{"compound": "Rh2CoAl3", "space_group": "Cmmm, no. 65", "method": "DFT-PBEsol", "DOS within ~0.2 eV of EF [states/eV per atom]": 0.367}
{"compound": "SrAu2O2", "space_group": "I4_1/amd, no. 141", "method": "DFT-PBEsol", "formation energy per atom [eV per atom]": -1.12}
{"compound": "Ir2CdGa", "space_group": "Fm-3m, no. 225", "method": "DFT-HSE06", "average volume per atom [A^3/atom]": 15.2}
{"compound": "LaPd2SbAs", "space_group": "P4/nmm, no. 129", "method": "TASK", "calculated band gap [eV]": 0.00}